La_i in a-SiBCN:H (8% H), q = +3, ensemble mean over amorphous models, lowest-energy site in each / r²SCAN (remark: the glass is a bond-switching model; the guest binds to a flaw of the glass in some cells) / Bader charge on the La atom: 2.07 e / net magnetic moment (spin): 0 μ_B
an extra La atom in phosphosilicate glass with one P to eight Si, charge +1, mean over cells / r²SCAN (remark: the glass is a bond-switching model; a saddle is unconfirmed) / Bader charge of lanthanum (La) at the saddle point of the diffusion hop: 2.13 e / M_tot (migration transition state): 0 μ_B / nearest-neighbour distance of La at the migration saddle point: 1.98 Å / strain energy of the glass at the transition state of migration: 8.72 eV
rhodium metal (Rh) (Fm-3m), lanthanum on the rhodium sublattice at the γus configuration for (111) slip by 1/6[11-2] / r²SCAN / Q_Bader(La), site nearest the fault plane: 1.21 e / nearest-neighbor distance of La on the site nearest the fault plane: 2.716 Å / Bader charge on La in the bulk-like region far from the fault: 1.19 e / shortest interatomic distance to La at a site far from the fault: 2.765 Å / ΔV_rel at a site remote from the fault plane: 13.2 Å^3
interstitial La in amorphous Ga2O3, q = +1, ensemble mean over amorphous models, lowest-energy site in each / r²SCAN (remark: a learned potential made the glass) / Bader charge on the La atom: 2.21 e / net magnetic moment (spin): 0 μ_B
interstitial La impurity in hydrogenated silicon nitride dielectric (amorphous SiN:H, [H] = 20 at.%), q = 0, ensemble mean over amorphous models, lowest-energy site in each / r²SCAN (remark: the glass is a bond-switching model; charge or spin leaves the guest in some cells; the guest binds to a flaw of the glass in some cells) / Bader charge on the La atom: 1.70 e / net magnetic moment (spin): 1 μ_B
interstitial La in amorphous TiN, starting positions at the largest voids, after relaxation, mean over sites / r²SCAN (remark: a learned potential made the glass) / Bader charge of La at the saddle point of the lowest-barrier hop: 1.50 e / V_Bader(La) at the lowest-barrier saddle point: 19.0 Å^3 / magnetic moment of La at the saddle point of the jump with the lowest migration barrier: 0.0 μ_B / first-neighbor distance of La at the saddle of the hop with the lowest activation energy: 2.27 Å
interstitial La in amorphous Al2SiO5, charge q = +3, average of all cells / r²SCAN (remark: a learned potential made the glass) / atoms-in-molecules charge of La in the pre-migration state: 2.25 e / total spin moment at the initial state (IS) of the hop: 0 μ_B / distance from La to its nearest atom at the start of migration: 2.37 Å / deformation energy of the glass, initial site of the hop: 3.79 eV